## indium gallium oxide (amorphous, 1 In per 5 Ga), Ga atom (bonded to 4 O; 3.33 Å from the defect) at an O vacancy holding one H (charge -1; as H on metal; the missing O was bonded to 4 Ga; nearest metals Ga at 1.4 Å, Ga at 1.8 Å, Ga at 2.3 Å, Ga at 2.5 Å and Ga at 3.3 Å)
HSE06 on r²SCAN geometries results
remark: such values missed their lab check; a learned potential made the glass; it may ionize in a larger cell; metals trap two of the electrons, and in HSE06 such forms are almost never as stable as charge +1
C_Q(⁷¹Ga): 26.4 MHz

## bare, unpassivated (10-10) GaN, C atom (in C6H16NSi; bonded to 3 H and C; C-C 1.53 Å) of reacted SiH3(NiPr2) (split into C6H16NSi (on Ga and N) and H (on Ga)), adsorption density 1.01 nm⁻²
PBEsol ΔSCF on r²SCAN+rVV10 geometries results
remark: its lab check passed, but had no case like this; other products may be lower
BE(C 1s) relative to E_vac of the surface prior to adsorption (single-line experimental calibration): 289.76 eV

## amorphous In-Zn oxide (In:Zn = 2:1), O atom (bonded to 3 In and 1 Zn at 2.07 to 2.19 Å), defect-free, quenched sample 6
r²SCAN with semicore states results
remark: such values missed their lab check; a learned potential made the glass
¹⁷O QCC (C_Q): 2.08 MHz

## extra Rh atom in borosilicate glass with four B to 15 Si, total charge +1, sample mean over the set of cells
r2SCAN results
remark: the glass is a bond-switching model
Q_Bader(Rh) at the initial minimum of the migration path: 0.76 e
total magnetisation at the starting point of the migration path: 2 μ_B
nearest-neighbor distance of Rh in the initial state of migration: 2.30 Å
strain energy of the glass in the initial state of migration: 0.51 eV

## hydroxylated anatase TiO2(001), with 4.7 terminal OH per nm², reaction O-H* + TiBr4 → O-TiBr3* + HBr (first ligand exchange), 1.28 nm² cell
r²SCAN+rVV10 results
remark: this method missed its lab check on barriers; a lower path may exist; other bonds change too
activation barrier from the adsorbed state: 0.83 eV
overall energy barrier including desorption (largest rise from any state to a later one): 0.92 eV

## 2H-WS2 (P63/mmc) with Cl on 1.56% of the S sites (5.7×10²⁰ cm⁻³), bulk layered crystal, periodic array of neutral dopants, at the undoped r2SCAN+rVV10 lattice, site symmetry m, no spin-orbit coupling
TASK on r²SCAN+rVV10 geometries results
remark: not checked against measurements; another form is close in energy, and other methods may prefer it
doping-induced valence band edge shift (aligned at the host cores): -0.013 eV
unfolded spectral weight of the valence band maximum: 99 %
Cl-projected weight of the valence-band edge: 0.2 %
VB edge exchange splitting (minority spin minus majority spin): 0.019 eV
host-core-aligned shift of the conduction band minimum (CBM) with doping: -0.044 eV
retained spectral weight at the conduction band minimum (CBM): 72 %

## Si(100)-(2×1), with one H on each dimer atom, etch step (*Si)2(*SiH)Si• + HCl(g) → (*Si)2(*SiH)SiCl + H(g) (the dangling bond taking Cl from HCl), 1.18 nm² cell
HSE06-D3(BJ)//r²SCAN+rVV10 results
remark: this method missed its lab check on barriers; semilocal DFT tends to lower or remove radicals' barriers
energy barrier from the adsorbed reactants to the transition state: 0.90 eV
TS energy relative to isolated reactants: 0.63 eV
ΔE‡_rev (adsorbed products → TS): 0.36 eV
overall energy barrier (largest increase from any state to a subsequent one, including desorption): 0.90 eV

## bare W(110) surface, Si atom (bonded to 4 W of the surface) of reacted SiI4 (split into Si (on W) and 4 × I (on W)), adsorption density 0.88 nm⁻²
RPBE ΔSCF on r²SCAN+rVV10 geometries results
remark: not checked against measurements; other products may be lower
shift in Si 2p3/2 core ionisation energy (binding energy plus adsorbate-free surface work function) relative to silicon attached to 4 I in SiI4 gas: -5.66 eV

## amorphous Al2O3 with a surface OH density of 7.2 nm⁻², band of the Al-O stretch of O bonded to two Al and Hf (one mode per cell) at the reacting site after the step O-H* + HfCl4 → O-HfCl3* + HCl, simulation cell of 1.1 nm²
r²SCAN+rVV10 results
remark: one small patch, and a learned potential made the glass; other bonds also changed, which the equation doesn't show; the product may have lower forms
mean internuclear distance r of the bonds taking part in the stretch: 1.832 Å
k∥ (Cartesian, interatomic, along the bond): 8.2 eV/Å²
contribution of the assigned motion to the band: 38 %

## monoclinic zirconium oxide, nitrogen interstitial, net magnetization 1 μB (q = -2), 0 μB (q = -3)
HSE06 results
remark: one charge is never the lowest (negative U); such values missed their lab check
PL FWHM (0 K, electron capture, initial charge -2): 0.48 eV

## Nb4N3 [I4/mmm], V migration by the vacancy mechanism, on Nb's site, paired with a vacancy of Nb
PBEsol on r²SCAN geometries results
remark: not checked against measurements
solute–vacancy binding enthalpy at 0 K (positive when the pair is bound): -0.02 eV

## the reaction NH2* + O* → NH* + OH* on Si-terminated HfSi(210) (axes b < c < a)
r²SCAN+rVV10//rev-vdW-DF2 results
remark: not checked against measurements
ΔE of reaction with adsorbates at infinite separation: 0.23 eV

## gallium zinc oxide (amorphous, 1 Ga per 1 Zn), Zn atom (bonded to 4 O; 3.58 Å from the defect) at interstitial H (charge -1; as a hydroxyl; nearest metals Zn at 2.6 Å, Ga at 2.6 Å, Zn at 2.7 Å, Zn at 2.8 Å and Ga at 2.9 Å)
r2SCAN results
remark: such values missed their lab check; a learned potential made the glass; metals trap two of the electrons
⁶⁷Zn quadrupole coupling constant (C_Q): 24.1 MHz
electric field gradient asymmetry parameter: 0.65

## MgAl2O4 in the amorphous state, reaction Mg-O + HF → Mg-F + H-O of one molecule with one Mg-O bond, for cleavage of one typical Mg–O bond of length 2.09 Å, Mg center bound to 4 O, departing O bound to 2 Al and 2 Mg, angles at O of 84°, 102° and 129° to the bond
PBE0-D3(BJ) on r²SCAN+rVV10 geometries results
remark: a learned potential made the glass
computed electronic gap of the cell at k = 0 before the gas molecule enters: 6.06 eV

## gaseous Ru(C2H4)(CO)4, name: tetracarbonyl(ethylene)ruthenium
G0W0@ωB97X-D3(BJ)//ωB97X-D3(BJ) results
remark: not checked against measurements
binding energy of occupied level 13, counted from the highest, with levels of like energy grouped: 16.7 eV
binding energy of occupied level 14, counted from the highest, with levels of like energy grouped: 16.8 eV
binding energy of occupied level 15, counted from the highest, with levels of like energy grouped: 18.9 eV
binding energy of occupied level 16, counted from the highest, with levels of like energy grouped: 19.3 eV
binding energy of occupied level 17, counted from the highest, with levels of like energy grouped: 19.4 eV
binding energy of occupied level 18, counted from the highest, with levels of like energy grouped: 19.6 eV

## tantalum mononitride (TaN) [P-6m2, #187], bound P–vacancy pair, with the vacancy on the N site,, phosphorus with 6 Ta and 8 N in its coordination shell
r2SCAN results
nearest P–Ta separation: 2.33 Å
nearest P–N separation: 2.93 Å
P–vacancy distance (vacancy on the nearest ideal N site): 0.00 Å

## trinickel silicide (Ni3Si) [Pm-3m, #221], rhodium dopant on a silicon site, chemical-potential range limited by precipitation of the pure elements or by vacancies forming spontaneously, without other compounds as competing phases
RPBE on r²SCAN geometries results
remark: not checked against measurements
Rh impurity formation energy in the Ni-rich limit, referenced to bulk Rh: 1.10 eV
Rh impurity formation energy in the Si-rich limit, referenced to bulk Rh: 2.80 eV

## tungsten disulphide (WS2), S primary knock-on atom (PKA), 2H polytype, bonded to 3 W, 150-atom cell at 0 K, r2SCAN+rVV10 lattice, recoil about 3° off [0001] and 47° from a bonded neighbour, impact parameter 0.2 Å to the S atom 3.1 Å ahead, single trajectory at 35.7 eV recoil energy
r2SCAN results
remark: not checked against measurements
stored defect energy after relaxation: 6.51 eV

## pentatitanium trisilicide (Ti5Si3) [P6_3/mcm, #193], bound H–vacancy pair, with the vacancy on the Si site,, hydrogen with 3 Ti in its first coordination shell
RPBE on rescaled r²SCAN geometries results
remark: not checked against measurements
binding energy of interstitial hydrogen to the vacancy excluding ZPE (positive for attraction): 0.39 eV
trapping energy of interstitial hydrogen at the vacancy (positive if trapping is favourable, including r2SCAN zero-point energy): 0.33 eV

## an interstitial O2 molecule in amorphous In-Ga-Zn oxide (In:Ga:Zn = 1:1:2), at a site beside a void where it rests at charge 0 as a triplet O2 molecule, with O bonded to no metal, and O bonded to no metal, Fermi level at the conduction band minimum, against O2 gas
DD-PBE0 results
remark: a learned potential made the glass; not checked against measurements, and a related check on crystals missed; without dispersion; one site in one model; includes a lasting rearrangement of the glass
ΔEf (charge -1): 0.11 eV
ΔEf (charge -2): -0.83 eV

## hafnium dioxide (HfO2) [Pca2_1, #29], pair made of a scandium dopant on a hafnium site and an aluminum dopant on a hafnium site, charge -1, spin 1/2, about C1 symmetry, nucleus: Hf with 7 O at 2.03 to 2.29 Å, 2.29 Å from the atom with the most spin
HSE06 results
remark: this charge is never the stable one; the electron may be partly the host's own; the isotropic part lacks core polarization
smallest-magnitude principal value of the ¹⁷⁷Hf hyperfine tensor: -9.05 MHz
¹⁷⁷Hf HFC principal value Aii (second largest in magnitude): -9.20 MHz
¹⁷⁷Hf principal hyperfine coupling constant (largest in magnitude): -9.84 MHz

## α-quartz silicon dioxide [P3_221, #154], pair made of a potassium interstitial and a carbon dopant on an oxygen site, net magnetization 0 μB (q = +3), 1 μB (q = +2)
HSE06 results
remark: it has rearranged away from the named sites; the same atoms are lower as another defect; the pair isn't bound at some charges; an unsure charge correction; such energies were too low in their lab check
photon energy of vertical emission on electron capture at charge +3, if radiative: 4.64 eV
Franck-Condon photoionization energy for hole release from charge +3: 3.18 eV

## alpha-quartz germanium oxide [P3_121, #152], pair made of a hydrogen interstitial and an aluminum dopant on a germanium site, charge +1, spin 1/2, about C1 symmetry, nucleus: Ge with 4 O at 1.73 to 1.74 Å, 3.56 Å from the atom with the most spin
r²SCAN on HSE06 geometries results
remark: HSE06, which gave the structure, may spread the hole too far
CQ(⁷³Ge): -7.72 MHz
Voronoi spin population of the atom: -0.002 electrons

## AlH(CH3)2 on Al/Ni-terminated NiAl(110) with preadsorbed acac (2.4 nm⁻²), 1.64 nm² cell, acac: acetylacetonate
r²SCAN+rVV10//rev-vdW-DF2 results
remark: the same calculation in rev-vdW-DF2 missed its lab check on clean surfaces; an adsorbed state may be short-lived; the clean surface's cell may differ in width
adsorption energy relative to that on the clean surface (positive = destabilized): 0.20 eV

## second intermediate in the aqueous cleavage of the Sn-N bond of SnF3-NHSn(OH)3 (a cluster model of the oxidised surface of a nitride of Sn) by H2O2 (keeping its O-O bond), 3 further explicit waters, etchant at 1 mol/L, a path on which the metal first binds the new group; at this point: with the bond whole and a new group other than water on the metal
B3LYP-D4/C-PCM results
Sn–N_LG distance (LG: leaving group): 2.168 Å

## wurtzite ZnS containing 41.7 at.% calcium relative to total cations, relaxed lattice parameters and positions (zero stress), one Zn28Ca20S48 SQS, no configurational averaging
r2SCAN results
remark: not checked against measurements
open-circuit longitudinal sound velocity along the c axis: 4.91 km/s

## reaction MoH2Cp2* → MoHCp2* + H* on Si-terminated tetragonal MoSi2(112) precovered with 6.1 Cl per nm², A = 1.65 nm²
rev-vdW-DF2 results
remark: this method missed its lab check on clean surfaces' barriers; the surface itself rearranges; the layer rearranges into a higher form than its reference, and a lower one may exist; the search may have missed a lower arrangement of the layer; may include a further rebuilding of the surface; getting through the layer probably has a higher barrier
ETS − E(gas-phase reactant): -0.46 eV

## ditantalum carbide (Ta2C) [P-3m1, #164], bismuth dopant on a tantalum site, chemical-potential range limited by precipitation of the pure elements or by vacancies forming spontaneously, without other compounds as competing phases
PBEsol on r²SCAN geometries results
remark: not checked against measurements
Bi impurity formation energy in the Ta-rich limit, referenced to bulk Bi: 5.02 eV
Bi impurity formation energy in the C-rich limit, referenced to bulk Bi: 4.02 eV

## 4H-carborundum, pair made of a scandium dopant on a silicon site and a boron dopant on a silicon site, 4H polytype, charge -1, spin 1/2, on the hexagonal site of Si and the quasi-cubic site of Si, about Cs symmetry, nucleus: Si with 4 C at 1.87 to 1.90 Å, 1.88 Å from the atom with the most spin, mean of 2 alike
DD-PBE0 on HSE06 geometries results
Voronoi spin population of the atom: 0.004 electrons

## interfacial Si vacancy (V_Si) at SiO2/Si(001), model 2, located in Si, interface 1 at a distance of 2.7 Å
r2SCAN results
remark: one site in one model; shallow levels aren't counted; includes a wider rearrangement of the stack
energetically favored charge state with EF at the VBM of silicon: 0.00 e
charge state of lowest formation energy at the Si conduction band minimum: -1 e

## ruthenium monoaluminide (RuAl) [Pm-3m, #221], silicon diffusion via vacancies, initial configuration Si on Ru site plus V(Ru), ground-state pair has Si shifted to the Al site
RPBE on r²SCAN geometries results
remark: the same calculation in r2SCAN missed its lab check
Ea for diffusion at constant cv: 0.83 eV

## interstitial hydrogen near the interface between SiO2 and Ge(001), z = 1.0 Å into a-SiO2 (z = 0 at interface 2), nearest bonded atoms 1 O at q = +1 and 1 Ge at q = -1
HISS results
remark: one site in one model; one charge is only metastable; the H stays a proton, with its electrons on the stack's own atoms; the same calculation in HSE06 missed its lab check
(+1/0) charge transition level above the Ge VBM: 1.02 eV